formula  space group  case  method  remark  result
surface reaction CoI(ads) → Co(ads) + I(ads) on Co(0001)  -  -  r2SCAN+rVV10//rev-vdW-DF2  this method puts whole depositions too far uphill  reaction energy (each species adsorbed separately) -0.10 eV
N$_2$ adsorbate on a fluorinated anatase TiO$_2$(101) slab with 5.2 nm⁻² terminal F and 5.2 nm⁻² bridging F  -  not dissociated, surface concentration 0.86E14 cm-2  r2SCAN+rVV10  -  deformation energy of the surface 0.00 eV; deformation energy of the adsorbate 0.00 eV; interaction energy of the deformed adsorbate and surface -0.13 eV; nonlocal dispersion term of the adsorption energy -0.09 eV; zero-point energy change on adsorption 0.02 eV; highest harmonic wavenumber of the adsorbate 2429 cm-1
the gas-phase ligand exchange MoH3Cl2 + BH3 → MoH4Cl + BH2Cl  -  -  ωB97X-D3(BJ)  -  Mo-Cl distance (reacting bond in the first reactant) 2.22 Å; Mo-Cl Mayer bond order (reacting bond in the first reactant) 1.10; Hirshfeld charge on the Mo in the first reactant 0.53 e; B-H distance (reacting bond in the second reactant) 1.20 Å; B-H Mayer bond order (reacting bond in the second reactant) 0.98; Hirshfeld charge on the B in the second reactant 0.18 e
Sb_Mg-doped MgZnO$_2$ (Pmc2_1, 3.12% of Mg sites, 6.6×10^20 cm^-3)  -  atomically ordered alloy, neutral dopants on a regular lattice, r2SCAN cell of the dopant-free crystal, SOC off  TASK on r2SCAN geometries  not checked against measurements  shift of the valence band edge on doping (aligned at the host's cores) 0.004 eV; spectral weight kept by the valence band edge 91 %; share of the valence band edge on Sb 0.0 %; shift of the conduction band edge on doping (aligned at the host's cores) 0.077 eV; spectral weight kept by the conduction band edge 92 %; share of the conduction band edge on Sb 3.5 %
diamond (C)  -  W substitutional, charge 0, spin 1, about Td symmetry, nucleus: C with 3 C at 1.50 Å and 1 W at 1.87 Å, 1.87 Å from the atom with the most spin, mean of 4 alike  r2SCAN on HSE06 geometries  -  net spin on the atom (in its Voronoi cell) 0.045 electrons
initially bare Au(100), after adsorbing 11.9 S per nm²  -  1.34 nm² cell  r2SCAN+rVV10  a rebuilt layer, which a real surface needn't reach  mean Bader charge before the modification (surface Au bonded to 1 S of the added atoms) 0.04 e; mean Bader charge after the modification (surface Au bonded to 1 S of the added atoms) 0.09 e; mean length of the intact back bonds to Au before the modification (surface Au bonded to 1 S of the added atoms) 2.900 Å; mean length of the intact back bonds to Au after the modification (surface Au bonded to 1 S of the added atoms) 2.877 Å
HfO2  Pca21  Ti on Hf's site next to a vacancy of O, charge +1, spin 1/2, on the O site with 4 Hf at a mean 2.18 Å, about C1 symmetry, nucleus: Hf with 7 O at 2.03 to 2.26 Å, 3.36 Å from the atom with the most spin  DD-PBE0 on HSE06 geometries  hardly checked against measurements for such a metal; the electron may be partly the host's own; the isotropic part lacks core polarization  isotropic ¹⁷⁷Hf hyperfine coupling a 11.0 MHz; axial ¹⁷⁷Hf hyperfine coupling b (A∥ = a + 2b) -0.32 MHz
one bromine atom introduced into the amorphous Ti$_{35}$Si$_{22}$N$_{43}$ structure  -  average over simulation cells, lowest-energy site half occupied, in equilibrium with Br$_2$ treated as an ideal gas  RPBE on rescaled r2SCAN geometries  not checked against measurements; a site's energy may be too low, if the glass itself settled; a most stable site has a host atom moved to another place, and a lower one may have been missed; the glass itself settled at a site, which makes this unsure; a learned potential made the glass  log10 of the gas pressure in bar (25 °C) -5.2; log10 of the gas pressure in bar (100 °C) -2.3; log10 of the gas pressure in bar (400 °C) 2.8